the K2MnHgCl6 (110) surface (P-1) (10.8 Å film) was studied in GAM (remark: not the ground state), where its net magnetic moment equals 0.5 μB/atom. Within OFR2, the YCo4Sn6 (001) surface (I-42m) (13.9 Å film) is found to have a density of states within about 0.2 eV of the Fermi level of 0.634 states/eV per atom. Within GW (G0W0 from r2SCAN), H2HgNCl (Pmma) is found to have a calculated widest gap near the Fermi level of 4.495 eV and a calculated gap between filled and empty levels of 4.495 eV. Within PBEsol, Ba3In2Bi2Sb2 (Cm) is found to have a volume of 36 Å³/atom.